Calculated properties

* saddle point for the gas-phase SiF4 + PH3 → PH2SiF3 + HF protonolysis reaction, along the singlet reaction coordinate: ωB97X-D3(BJ) breaking Si–F bond length 1.96 Å, bond order (Mayer) of the Si–F bond undergoing cleavage 0.56, breaking H–P bond length 1.59 Å, bond order (Mayer) of the H–P bond undergoing cleavage 0.62, distance between the Si and P atoms of the bond being made 2.29 Å, Mayer bond order of the forming Si-P bond 0.88
* gas-phase ligand-exchange intermediate (reactants RuF5 + SiH2I2, products RuF4I + SiH2FI), quartet, whose only reacting bonds are the old Ru-F and the new Si-F: ωB97X-D3(BJ) d(Si–F) for the bond formed by the reaction 1.63 Å, MBO of the Si–F bond that forms in the reaction 0.94